{"compound": "Li-Rh-Al compound Li3RhAl4", "space_group": "Im-3m, no. 229", "method": "r2SCAN", "formation enthalpy [eV atom⁻¹]": -0.37}
{"compound": "Pd4Al3Ge (palladium aluminum germanide)", "space_group": "R3, no. 146", "method": "r2SCAN", "formation enthalpy [eV atom⁻¹]": -0.78}
{"compound": "MgMn8Si10O30", "space_group": "P1, no. 1", "method": "HSE06", "formation enthalpy [eV atom⁻¹]": -2.56}
{"compound": "BaLa2MnS5 (barium lanthanum manganese sulfide)", "space_group": "I4/mcm, no. 140", "method": "r2SCAN", "formation enthalpy [eV atom⁻¹]": -2.22}
{"compound": "ludwigite-type Cu2FeO2(BO3)", "method": "HSE06", "formation enthalpy [eV atom⁻¹]": -1.50}
{"compound": "PrFe4B4", "space_group": "P42/n", "system": "no spin", "method": "r2SCAN", "formation enthalpy [eV atom⁻¹]": -0.22}
{"compound": "In2GeSe4", "space_group": "C2/c, no. 15", "method": "optB86b-vdW", "formation enthalpy [eV atom⁻¹]": -0.42}
{"compound": "MgV6O5F19", "space_group": "P1, no. 1", "method": "r2SCAN+U", "formation enthalpy [eV atom⁻¹]": -2.87}
{"compound": "Mg4Rh7P6 (magnesium rhodium phosphide)", "space_group": "Im-3m, no. 229", "method": "r2SCAN", "formation enthalpy [eV atom⁻¹]": -0.84}
{"compound": "ThCo2Sn2", "space_group": "P4/nmm", "method": "r2SCAN", "formation enthalpy [eV atom⁻¹]": -0.26}
{"compound": "CaRh6Ge3Sb", "space_group": "P-6m2", "method": "r2SCAN", "formation enthalpy [eV atom⁻¹]": -0.66}
{"compound": "rock-salt lanthanum monosulfide", "method": "r2SCAN", "formation enthalpy [eV atom⁻¹]": -2.42, "experiment": "formation enthalpy -456 kJ/mol, or -2.363 eV/atom (298 K)"}
{"compound": "Fe3Al2B2 (iron aluminum boride)", "space_group": "Cmmm, no. 65", "method": "r2SCAN", "formation enthalpy [eV atom⁻¹]": -0.27}
{"compound": "RhPdSb (rhodium palladium antimonide)", "space_group": "P4/nmm, no. 129", "method": "r2SCAN", "formation enthalpy [eV atom⁻¹]": -0.46}
{"compound": "Al4B6O15", "space_group": "R3", "method": "r2SCAN", "formation enthalpy [eV atom⁻¹]": -2.88}
{"compound": "Sc6S5 (scandium sulfide)", "space_group": "C2/m, no. 12", "method": "r2SCAN", "formation enthalpy [eV atom⁻¹]": -1.93}
{"compound": "FeP2O6", "space_group": "C2/c", "method": "r2SCAN+U", "formation enthalpy [eV atom⁻¹]": -2.29}
{"compound": "MnFeB3 (manganese iron boride)", "space_group": "Cmcm, no. 63", "method": "r2SCAN", "formation enthalpy [eV atom⁻¹]": -0.19}
{"compound": "MgTi5N6 (magnesium titanium nitride)", "space_group": "C2/m, no. 12", "method": "r2SCAN", "formation enthalpy [eV atom⁻¹]": -1.83}
{"compound": "Ti-Ta-Mo compound Ti2TaMo2", "space_group": "R-3m, no. 166", "method": "r2SCAN+rVV10", "formation enthalpy [eV atom⁻¹]": -0.13}
{"compound": "Ca3Sn2O7 (calcium tin oxide)", "space_group": "Cmcm, no. 63", "method": "r2SCAN", "formation enthalpy [eV atom⁻¹]": -2.58}
{"compound": "C54 RuAl2", "method": "r2SCAN", "formation enthalpy [eV atom⁻¹]": -0.77}
{"compound": "alpha-Sr2VO4", "space_group": "I4/mmm", "method": "r2SCAN+U", "formation enthalpy [eV atom⁻¹]": -3.01}
{"compound": "Sr3Ti2O6 (strontium titanium oxide)", "space_group": "I4/mmm, no. 139", "method": "r2SCAN", "formation enthalpy [eV atom⁻¹]": -3.15}